Simulation summary

Calculations on a Zn atom (bonded to 4 O at 1.94 to 2.02 Å) (the lower in coupling of 2 such) in underdense amorphous InGaZnO<sub>4</sub> of density 5.53 g/cm³ (undefected host, quenched structure no. 7) with LAK on r²SCAN geometries (remark: such values missed their lab check; a learned potential made the glass) yield a zinc-67 quadrupolar coupling C_Q of 13.7 MHz.
Calculations on Cl<sub>i</sub> in 2H-tungsten disulfide (space group P6<sub>3</sub>/mmc) with HSE06 (remark: a lower state may be missing; this method missed its lab check) yield a charge-state transition level (+1/-1) referenced to the VBM of 0.36 eV and a charge-state transition level (+1/-1) under the CBM of 1.23 eV.
Calculations on Sc segregant at the Σ3 (111)[1-10] STGB in bcc Mo (substitutional at a Mo site 3.8 Å from the GB plane, one solute per 0.69 nm²) with r2SCAN (remark: this method missed its lab check) yield an E<sub>seg</sub> vs. substitutional solute in bulk Mo (E<sub>seg</sub> < 0: segregation favored) of 0.25 eV.
Calculations on the gas-phase dissociative electron attachment e⁻ + TaCl4(OEt) → TaCl3(OEt) + Cl⁻ with B2GP-PLYP-D3(BJ)//ωB97X-D3(BJ) (remark: not checked against measurements) yield a thermochemical onset at 0 K of 0.50 eV.
Calculations on one H2S molecule on free-standing monolayer h-BN with a six-atom hole (one ring) whose 6 rim atoms each carry one H (in its physisorption well) with HSE06-D3(BJ) on r²SCAN+rVV10 geometries yield a calculated Γ-point band gap (72-atom sheet supercell) of 5.64 eV.
With r²SCAN+rVV10//rev-vdW-DF2, we obtain for Ru(CH<sub>3</sub>CH)* → Ru* + CH<sub>3</sub>CH* on the Ru(10-15) surface (remark: this method puts whole depositions too far uphill) a ΔE<sub>rxn</sub> (species adsorbed separately) of 0.17 eV.
With HSE06 at r²SCAN's lattice, we obtain for the Hf<sub>Al</sub>–H<sub>i</sub> center in alpha-alumina (charge 0, C3 symmetry, local vibrational mode: the highest of 2, mainly a stretch of Hf-H) a harmonic wavenumber of 2341 cm^-1.
With ωB97X-D3(BJ), we obtain for the gas-phase oxidative addition Ru(chd)(CO)2 + SiH2Cl2 → Ru(SiH2Cl)(chd)Cl(CO)2 (chd: 1,3-cyclohexadiene) an entropy change of the reaction at 298 K and 1 bar of -174.9 J/(mol K) and a zero-point energy correction to the reaction enthalpy of 5.0 kJ mol⁻¹.
Calculations on the Ta-doped Σ3 (112)[1-10] symmetric tilt grain boundary of fcc Cu (GB solute coverage = 1.6 atoms nm⁻²) with RPBE (remark: the same calculation in r2SCAN missed its lab check) yield an impurity segregation energy at its preferred segregation site, relative to its preferred site in bulk copper (negative if bound) of -0.23 eV.
Calculations on a Ga atom (bonded to 4 O at 1.82 to 1.87 Å) in amorphous InGaZnO_x (In/Ga/Zn molar ratio 1/3/6) (undefected host, quenched structure no. 1) with HSE06 on r²SCAN geometries (remark: such values missed their lab check; a learned potential made the glass) yield a ⁷¹Ga QCC (C_Q) of 24.8 MHz.
Calculations on an O atom (in CO; bonded to C) of reacted CoCp(CO)2 (split into C6H5CoO (on W) and CO (on W)) on clean W(110) (areal coverage of 0.88 per square nanometer) with r²SCAN ΔSCF on r²SCAN+rVV10 geometries (remark: not checked against measurements; other products may be lower) yield a core-level O 1s binding-energy shift (relative to O bonded to C in gaseous CoCp(CO)2, after adding the adsorbate-free surface's work function) of -3.00 eV, an initial-state part of the O 1s shift (relative to O bonded to C in gaseous CoCp(CO)2, after adding the adsorbate-free surface's work function) of 0.12 eV and a final-state (screening) part of the O 1s shift (relative to O bonded to C in gaseous CoCp(CO)2, after adding the adsorbate-free surface's work function) of -3.12 eV.
Calculations on interstitial Pb in a-SiCN:H with 39 at.% H (q = +1, midgap Fermi level, mean over the most stable site in each supercell) with DD-PBE0 on r²SCAN geometries (remark: not checked against measurements; the glass is a bond-switching model; charge or spin leaves the guest in some cells) yield a solution energy relative to a free lead atom of -0.42 eV.
Calculations on the gas-phase dissociative electron attachment e⁻ + ZnEt(NiPr2) → ZnEt + NiPr2⁻ with B2GP-PLYP-D3(BJ)//ωB97X-D3(BJ) (remark: not checked against measurements) yield a thermochemical onset at 0 K of 2.36 eV.
With DD-r²SCAN, we obtain for As on O's site in monoclinic HfO2 (space group P21/c) (on the O site with 3 Hf neighbours at a mean 2.08 Å, net spin 1 μB at charge +2 and 0 μB at charge +1, in a metastable form at charge +1) (remark: it has rearranged away from the named sites; one charge is never the lowest (negative U); the host also self-traps holes; such values missed their lab check) an emission linewidth at 0 K for hole capture by the +1 charge state of 0.50 eV.
Calculations on Cl<sub>i</sub> in ZnO (zinc oxide) with HSE06 (remark: a lower state may be missing; the host's gap may be too narrow; this method missed its lab check) yield a charge-state transition level (+1/-1) referenced to the VBM of 2.01 eV and a charge-state transition level (+1/-1) under the CBM of 0.54 eV.
With harmonic transition-state theory on RPBE//rev-vdW-DF2, we obtain for the reaction CpH* → (Cp)* + H* on Al/Ni-terminated NiAl(110) (remark: the reactant is unbound in this method, so this means little) a log10 k<sub>f</sub>(200 °C) in s⁻¹ of 10.9, a log10 k<sub>f</sub>(300 °C) in s⁻¹ of 11.6 and a log10 k<sub>f</sub>(400 °C) in s⁻¹ of 12.1.